Simulation summary

Within DFT-r2SCAN, Ga_Au in ZrAuGe2 (C2/m) (1 in 8) is found to have a N(E) within ~0.4 eV of E_F of 0.377 states/eV per atom.
Within DFT-r2SCAN, EuCl2(010) (Pnma) (8.8 Å film) is found to have a maximum local spin moment of 6.923 Bohr magnetons.